Simulation summary

We ran PBE+D4 on MgCdZn2O4 in Cm and found that its calculated bandgap energy is 0.8 eV. When InB3N2P2 in Cm is calculated with r²SCAN+D3(BJ), the calculated bandgap energy is 0.0 eV. We ran revPBE on SnSiO4 in P21 (on the lattice of GeSiO4) and found that its calculated bandgap energy is 3.0 eV. When MgSc2HfO6 in P-3m1 (using the MgAl2HfO6 cell parameters) is calculated with HSE03, the calculated bandgap energy is 4.3 eV. We ran DFT (PBEsol) on antifluorite lithium selenide in Fm-3m (+1% (110) biaxial strain) and found that its calculated bandgap energy is 2.8 eV. We ran DFT (LDA) on Sn2Si3 in R-3m (using the Ge2Si3 cell parameters) and found that its calculated bandgap energy is 0.0 eV. We ran DFT (r2SCAN) on MgMn3S4 in P-4m2 and found that its calculated bandgap energy is 1.9 eV. We ran r²SCAN+rVV10 on WMo2VTe8 in Pmm2 and found that its calculated bandgap energy is 0.0 eV.